{"formula": "an isolated pair of neutral Si and I atoms", "case": "lowest electronic state found, relative to the separate atoms", "xc": "scalar-relativistic LDA", "remark": "not checked against measurements", "pair potential V(r) at r = 1.2 Å [eV]": 60.99, "pair potential V(r) at r = 1.3 Å [eV]": 41.40, "pair potential V(r) at r = 1.4 Å [eV]": 27.29, "pair potential V(r) at r = 1.5 Å [eV]": 17.17, "pair potential V(r) at r = 1.6 Å [eV]": 10.02, "pair potential V(r) at r = 1.8 Å [eV]": 1.631}
{"formula": "isolated neutral K–Cr diatomic system", "case": "state: lowest found, energy reference: free atoms", "xc": "scalar-relativistic r2SCAN", "remark": "not checked against measurements", "pair potential V(r) at r = 1.1 Å [eV]": 50.69, "pair potential V(r) at r = 1.2 Å [eV]": 34.38, "pair potential V(r) at r = 1.3 Å [eV]": 23.46, "pair potential V(r) at r = 1.4 Å [eV]": 16.15, "pair potential V(r) at r = 1.5 Å [eV]": 10.96, "pair potential V(r) at r = 1.6 Å [eV]": 7.499}
{"formula": "isolated neutral Ar–Lu diatomic system", "case": "state: lowest found, energy reference: free atoms", "xc": "scalar-relativistic ωB97M-V", "remark": "not checked against measurements", "pair potential V(r) at r = 0.3 Å [eV]": 7450.1, "pair potential V(r) at r = 0.35 Å [eV]": 4969.7, "pair potential V(r) at r = 0.4 Å [eV]": 3436.6, "pair potential V(r) at r = 0.45 Å [eV]": 2416.6, "pair potential V(r) at r = 0.5 Å [eV]": 1725.1, "pair potential V(r) at r = 0.6 Å [eV]": 939.4}
{"formula": "isolated neutral Kr–Rh diatomic system", "case": "state: lowest found, energy reference: free atoms", "xc": "scalar-relativistic LDA", "remark": "not checked against measurements", "pair potential V(r) at r = 2.2 Å [eV]": -0.627, "pair potential V(r) at r = 2.4 Å [eV]": -0.803, "pair potential V(r) at r = 2.6 Å [eV]": -0.686, "pair potential V(r) at r = 2.8 Å [eV]": -0.511, "pair potential V(r) at r = 3 Å [eV]": -0.369}
{"formula": "an isolated pair of neutral Cl and I atoms", "case": "lowest electronic state found, relative to the separate atoms", "xc": "scalar-relativistic r2SCAN", "remark": "not checked against measurements", "pair potential V(r) at r = 2 Å [eV]": -1.078, "pair potential V(r) at r = 2.2 Å [eV]": -2.281}
{"formula": "isolated neutral Ne–W diatomic system", "case": "state: lowest found, energy reference: free atoms", "xc": "scalar-relativistic ωB97M-V", "remark": "not checked against measurements", "pair potential V(r) at r = 0.6 Å [eV]": 587.1, "pair potential V(r) at r = 0.7 Å [eV]": 330.8}
{"formula": "an isolated pair of neutral Al and Cs atoms", "case": "lowest electronic state found, relative to the separate atoms", "xc": "scalar-relativistic ωB97M-V", "remark": "not checked against measurements", "pair potential V(r) at r = 2 Å [eV]": 4.912, "pair potential V(r) at r = 2.2 Å [eV]": 2.438, "pair potential V(r) at r = 2.4 Å [eV]": 1.055, "pair potential V(r) at r = 2.6 Å [eV]": 0.265, "pair potential V(r) at r = 2.8 Å [eV]": -0.168}
{"formula": "an isolated pair of neutral Y and Hg atoms", "case": "lowest electronic state found, relative to the separate atoms", "xc": "scalar-relativistic MP2", "remark": "not checked against measurements", "pair potential V(r) at r = 1.5 Å [eV]": 34.61, "pair potential V(r) at r = 1.6 Å [eV]": 23.86, "pair potential V(r) at r = 1.8 Å [eV]": 11.57, "pair potential V(r) at r = 2 Å [eV]": 5.656, "pair potential V(r) at r = 2.4 Å [eV]": 1.192, "pair potential V(r) at r = 2.8 Å [eV]": -0.021}
{"formula": "isolated neutral Ti–Hf diatomic system", "case": "state: lowest found, energy reference: free atoms", "xc": "scalar-relativistic PBE0", "remark": "not checked against measurements", "pair potential V(r) at r = 0.3 Å [eV]": 8897.3, "pair potential V(r) at r = 0.35 Å [eV]": 5922.1, "pair potential V(r) at r = 0.4 Å [eV]": 4037.3, "pair potential V(r) at r = 0.45 Å [eV]": 2805.1, "pair potential V(r) at r = 0.5 Å [eV]": 1999.0, "pair potential V(r) at r = 0.6 Å [eV]": 1085.9}
{"formula": "an isolated pair of neutral Fe and Ni atoms", "case": "lowest electronic state found, relative to the separate atoms", "xc": "scalar-relativistic ωB97M-V", "remark": "not checked against measurements", "pair potential V(r) at r = 1.2 Å [eV]": 24.62, "pair potential V(r) at r = 1.3 Å [eV]": 15.12, "pair potential V(r) at r = 1.4 Å [eV]": 8.826, "pair potential V(r) at r = 1.5 Å [eV]": 4.830, "pair potential V(r) at r = 1.6 Å [eV]": 2.405, "pair potential V(r) at r = 1.8 Å [eV]": 0.150}
{"formula": "an isolated pair of neutral Al and Pb atoms", "case": "lowest electronic state found, relative to the separate atoms", "xc": "scalar-relativistic r2SCAN", "remark": "not checked against measurements; lacks spin-orbit coupling, which matters here", "pair potential V(r) at r = 1 Å [eV]": 134.9, "pair potential V(r) at r = 1.1 Å [eV]": 86.86, "pair potential V(r) at r = 1.2 Å [eV]": 56.99, "pair potential V(r) at r = 1.3 Å [eV]": 37.91, "pair potential V(r) at r = 1.4 Å [eV]": 25.35, "pair potential V(r) at r = 1.5 Å [eV]": 16.86}
{"formula": "isolated neutral Sc–Ta diatomic system", "case": "state: lowest found, energy reference: free atoms", "xc": "scalar-relativistic CCSD(T)", "remark": "not checked against measurements; lacks spin-orbit coupling, which matters here", "pair potential V(r) at r = 1.6 Å [eV]": 6.395, "pair potential V(r) at r = 1.8 Å [eV]": 1.234, "pair potential V(r) at r = 2.2 Å [eV]": -0.746}
{"formula": "isolated neutral S–Hf diatomic system", "case": "state: lowest found, energy reference: free atoms", "xc": "scalar-relativistic MP2", "remark": "not checked against measurements", "pair potential V(r) at r = 0.45 Å [eV]": 2225.8, "pair potential V(r) at r = 0.5 Å [eV]": 1594.2, "pair potential V(r) at r = 0.6 Å [eV]": 863.4, "pair potential V(r) at r = 0.7 Å [eV]": 506.1, "pair potential V(r) at r = 0.8 Å [eV]": 311.9}
{"formula": "isolated neutral K–Ca diatomic system", "case": "state: lowest found, energy reference: free atoms", "xc": "scalar-relativistic LDA", "remark": "not checked against measurements", "pair potential V(r) at r = 1.1 Å [eV]": 64.94, "pair potential V(r) at r = 1.2 Å [eV]": 45.92, "pair potential V(r) at r = 1.3 Å [eV]": 32.73, "pair potential V(r) at r = 1.4 Å [eV]": 23.46, "pair potential V(r) at r = 1.5 Å [eV]": 16.86, "pair potential V(r) at r = 1.6 Å [eV]": 12.17}
{"formula": "isolated neutral Li–B diatomic system", "case": "state: lowest found, energy reference: free atoms", "xc": "scalar-relativistic r2SCAN", "remark": "not checked against measurements", "pair potential V(r) at r = 0.6 Å [eV]": 35.33, "pair potential V(r) at r = 0.7 Å [eV]": 22.77, "pair potential V(r) at r = 0.8 Å [eV]": 15.61, "pair potential V(r) at r = 0.9 Å [eV]": 11.03, "pair potential V(r) at r = 1 Å [eV]": 7.771, "pair potential V(r) at r = 1.1 Å [eV]": 5.306}
{"formula": "isolated neutral Ag–Os diatomic system", "case": "state: lowest found, energy reference: free atoms", "xc": "scalar-relativistic ωB97M-V", "remark": "not checked against measurements", "pair potential V(r) at r = 0.4 Å [eV]": 7974.1, "pair potential V(r) at r = 0.45 Å [eV]": 5514.0, "pair potential V(r) at r = 0.5 Å [eV]": 3917.1, "pair potential V(r) at r = 0.6 Å [eV]": 2131.5, "pair potential V(r) at r = 0.7 Å [eV]": 1221.1, "pair potential V(r) at r = 0.8 Å [eV]": 711.4}
{"formula": "isolated neutral Fe–Ru diatomic system", "case": "state: lowest found, energy reference: free atoms", "xc": "scalar-relativistic LDA", "remark": "not checked against measurements", "pair potential V(r) at r = 1.2 Å [eV]": 29.66, "pair potential V(r) at r = 1.3 Å [eV]": 14.36, "pair potential V(r) at r = 1.4 Å [eV]": 5.542, "pair potential V(r) at r = 1.5 Å [eV]": 0.660, "pair potential V(r) at r = 1.6 Å [eV]": -1.933, "pair potential V(r) at r = 1.8 Å [eV]": -4.487}
{"formula": "an isolated pair of neutral O and Co atoms", "case": "lowest electronic state found, relative to the separate atoms", "xc": "scalar-relativistic r2SCAN", "remark": "not checked against measurements; r2SCAN's free Co atom has a configuration that isn't the lowest in CCSD(T)", "pair potential V(r) at r = 0.7 Å [eV]": 114.5, "pair potential V(r) at r = 0.8 Å [eV]": 64.24, "pair potential V(r) at r = 0.9 Å [eV]": 36.07, "pair potential V(r) at r = 1 Å [eV]": 18.97, "pair potential V(r) at r = 1.1 Å [eV]": 8.384, "pair potential V(r) at r = 1.2 Å [eV]": 2.043}
{"formula": "an isolated pair of neutral B and Lu atoms", "case": "lowest electronic state found, relative to the separate atoms", "xc": "scalar-relativistic PBE0", "remark": "not checked against measurements", "pair potential V(r) at r = 1 Å [eV]": 38.74, "pair potential V(r) at r = 1.1 Å [eV]": 23.45, "pair potential V(r) at r = 1.2 Å [eV]": 14.43, "pair potential V(r) at r = 1.3 Å [eV]": 8.991, "pair potential V(r) at r = 1.4 Å [eV]": 5.550, "pair potential V(r) at r = 1.5 Å [eV]": 3.280}
{"formula": "isolated neutral Li–Re diatomic system", "case": "state: lowest found, energy reference: free atoms", "xc": "scalar-relativistic PBE0", "remark": "not checked against measurements", "pair potential V(r) at r = 0.4 Å [eV]": 704.1, "pair potential V(r) at r = 0.45 Å [eV]": 504.8, "pair potential V(r) at r = 0.5 Å [eV]": 368.6, "pair potential V(r) at r = 0.6 Å [eV]": 207.1}
{"formula": "isolated neutral Tc–La diatomic system", "case": "state: lowest found, energy reference: free atoms", "xc": "scalar-relativistic CCSD(T)", "remark": "not checked against measurements; less sure, as one determinant describes the pair poorly", "pair potential V(r) at r = 0.8 Å [eV]": 653.8}
{"formula": "isolated neutral He–Ga diatomic system", "case": "state: lowest found, energy reference: free atoms", "xc": "scalar-relativistic LDA", "remark": "not checked against measurements", "pair potential V(r) at r = 2.2 Å [eV]": 0.059, "pair potential V(r) at r = 2.4 Å [eV]": -0.006, "pair potential V(r) at r = 2.6 Å [eV]": -0.031, "pair potential V(r) at r = 2.8 Å [eV]": -0.035}
{"formula": "isolated neutral Al–Hf diatomic system", "case": "state: lowest found, energy reference: free atoms", "xc": "scalar-relativistic Hartree-Fock", "remark": "not checked against measurements", "pair potential V(r) at r = 0.6 Å [eV]": 735.7, "pair potential V(r) at r = 0.7 Å [eV]": 430.5, "pair potential V(r) at r = 0.8 Å [eV]": 270.3}
{"formula": "isolated neutral Ge–As diatomic system", "case": "state: lowest found, energy reference: free atoms", "xc": "scalar-relativistic CCSD(T)", "remark": "not checked against measurements", "pair potential V(r) at r = 0.7 Å [eV]": 544.5, "pair potential V(r) at r = 0.8 Å [eV]": 304.9, "pair potential V(r) at r = 0.9 Å [eV]": 178.1, "pair potential V(r) at r = 1 Å [eV]": 108.5, "pair potential V(r) at r = 1.1 Å [eV]": 67.88, "pair potential V(r) at r = 1.2 Å [eV]": 42.86}